Simulation summary

1. a-SiO2 terminated by OH at an areal density of 4.1 nm⁻², band of the symmetric C-H stretch of CH3 bonded to Si (2 modes per cell) at the reacting site after the step O-H* + SiMe3Cl → O-SiMe2Cl* + CH4, cell covering 1.5 square nanometres: r²SCAN+rVV10 (remark: such values missed their lab check in r2SCAN+rVV10; one small patch, and a learned potential made the glass; the product may have lower forms) intensity-weighted mean harmonic frequency 3023 cm^-1, anharmonicity-corrected wavenumber (Morse model) 2897 cm^-1, harmonic wavenumber after deuteration (H → D) 2172 cm^-1
2. GaN, B-for-Ga substitution paired with a F-for-N substitution (BGa–FN), charge 0, C3v symmetry, local vibrational mode: the 3rd highest of 5: RPBE at r²SCAN's lattice (remark: may lie within the host's longitudinal optical band) harmonic frequency ω 777 cm^-1
3. hydroxylated (-111) face of monoclinic-phase HfO2 with singly coordinated OH at 2.3 nm⁻² and bridging OH at 2.3 nm⁻², band of the bend of OH bonded to two Hf (the lower in wavenumber of 2 such; one mode per cell) at the reacting site after the step O-H* + SiMe2(NMe2)2 → O-SiMe2(NMe2)* + HNMe2, cell covering 1.3 square nanometres: rev-vdW-DF2 (remark: such values missed their lab check in r2SCAN+rVV10; the product may have lower forms) harmonic frequency ω 736 cm^-1
4. diamond cubic Si (Fd-3m), Al on Si's site next to interstitial O, charge +1, C2v symmetry, local vibrational mode: the 2nd highest of 3, an asymmetric Si-Al-Si stretch: PBEsol at r²SCAN's lattice ω_harm (64-site cell, 1 k-point) 528 cm^-1
5. β-Si3N4(0001) covered with NH2 (6.0 nm⁻²) and NH (6.0 nm⁻²), band of the bend of NH bonded to two Si (the 2nd highest in wavenumber of 4 such; one mode per cell) at the reacting site after the step N-H* + Si(nPr)Cl3 → N-Si(nPr)Cl2* + HCl, cell covering 1.5 square nanometres: rev-vdW-DF2 (remark: such values missed their lab check in r2SCAN+rVV10; the product may have lower forms) harmonic frequency ω 1194 cm^-1
6. hydroxylated α-Al2O3(0001), with 15.3 bridging OH per nm², band of the bend of OH bonded to two Al (the highest in wavenumber of 3 such; 3 modes per cell) at the reacting site before the step O-H* + SiMe3(NMe2) → O-SiMe3* + HNMe2, 1.4 nm² cell: r²SCAN+rVV10 (remark: such values missed their lab check in r2SCAN+rVV10) intensity-weighted mean harmonic frequency 923 cm^-1, harmonic wavenumber after deuteration (H → D) 692 cm^-1
7. InP, B-for-In substitution (BIn), charge 0, Td symmetry, local vibrational mode: the 2nd highest of 2, 3-fold degenerate, in a phonon gap: DFT (r2SCAN) (remark: its lab check passed, but had no case like this) harmonic frequency ω 229 cm^-1, ω_harm (64-site cell, 1 k-point) 231 cm^-1, harmonic wavenumber ν̃ after ¹¹B → ¹⁰B isotope substitution of the defect boron atom 230 cm^-1
8. bare AlN(10-10), band of the antisymmetric deformation of CH3 bonded to N (mixed with the umbrella of CH3 bonded to N; the lower in wavenumber of 2 such; 2 modes per cell) at the reacting site after the step SiMe3(NMe2) → SiMe3* + NMe2*, 0.9 nm² cell: rev-vdW-DF2 (remark: the product may have lower forms) intensity-weighted mean harmonic frequency 1383 cm^-1
9. Ge(110) slab with H atoms on the remaining surface sites, band of the Ge-H stretch of GeH bonded to three Ge (2 modes per cell) at the reacting site before the step H2S(g) → SH* + H* (at two bonded surface atoms (bare Ge and bare Ge)), cell covering 1.4 square nanometres: r²SCAN+rVV10 intensity-weighted mean harmonic frequency 2033 cm^-1, anharmonicity-corrected wavenumber (Morse model) 1952 cm^-1, harmonic wavenumber after deuteration (H → D) 1447 cm^-1